Calculated properties

| formula | system | theory | remark | ¹⁷O NMR quadrupolar coupling parameter C_Q [MHz] | electric field gradient asymmetry parameter |
|---|---|---|---|---|---|
| reduced-density amorphous InGaZnO4 (ρ = 4.75 g cm⁻³) | O atom (bonded to 1 In and 2 Zn at 1.87 to 2.06 Å), melt-quench model no. 4, without defects | r²SCAN | such values missed their lab check; a learned potential made the glass | 5.26 | 0.37 |